Simulation summary

Formula & Symmetry & System & Theory & Result \\
\hline
SnPbSi$_{14}$ & P-42m, no. 111 & fixed SnGeSi$_{14}$ cell & HSE06 & calculated smallest direct gap 0.345 eV \\
cubic perovskite KMgH$_{3}$ & - & biaxially strained by +0.75% in the (001) plane & PBEsol & calculated band gap E$_{g}$ 2.35 eV \\
BaSrZr$_{2}$O$_{6}$ & Amm2, no. 38 & biaxially strained by -1.5% in the (100) plane & PBEsol & calculated band gap E$_{g}$ 3.20 eV \\
VSnO$_{4}$ & Cmmm, no. 65 & at a pressure of 3 GPa & PBEsol & magnetic moment 0.17 μB/atom \\